Calculated properties

| crystal | case | method | remark | result |
|---|---|---|---|---|
| hydroxylated α-Al2O3(0001), with 15.3 bridging OH per nm² | band of the bend of OH bonded to two Al (the higher in wavenumber of 2 such; 5 modes per cell) at the reacting site before the step O-H* + RuCp2 → O-Ru(C5H5)* + CpH, 1.4 nm² cell | GGA-PBEsol | not checked against measurements | infrared band strength per cell for out-of-plane polarisation 51 km/mol |
| alpha-cristobalite SiO2 (101) surface carrying 4.9 × 10¹⁴ single silanols/cm² | band of the O-H stretch of hydrogen-bonded OH bonded to Al and Si (one mode per cell) at the reacting site after the step O-SiMe3* + AlMe3 → O-AlMe2* + SiMe4 (earlier: SiMe3(NMe2) binds at O-H and loses NMe2 as HNMe2), 1.6 nm² cell | GGA-PBEsol | not checked against measurements; the product may have lower forms; rough, from few k-points | infrared band strength per cell, summed over the two in-plane axes 970 km/mol |
| reaction Ni(dmap)2(g) + 2 SiH3N(CH3)2(g) → NiSi2(s) + Hdmap(g) + CH3N(CH3)CH2C(CH3)O(g) + 2 HN(CH3)2(g) + 2 H2(g) | Hdmap: 1-dimethylamino-2-propanol, dmap: 1-dimethylamino-2-propoxide | CCSD(T) with measured sublimation enthalpies and rev-vdW-DF2's formation energy of the solid | - | enthalpy of reaction at 298 K -0.23 eV |
| free-standing (001) slab of antipolar orthorhombic (Pbca) ZrO2 with 6 cation layers | indexed on a 10.1 × 5.3 × 5.1 Å cell, bare, doped with 1 Sr for Zr and 1 O vacancy per 53 Å² cell, dopants in the middle layers | r2SCAN on r2SCAN+rVV10 geometries | not checked against measurements; the doped film is only metastable; includes a rearrangement of a face | ΔE_sol (host + rock-salt SrO → doped host + monoclinic ZrO2) 0.804 eV per Sr; doping-induced change in vacuum-level offset (absolute value) 0.30 eV |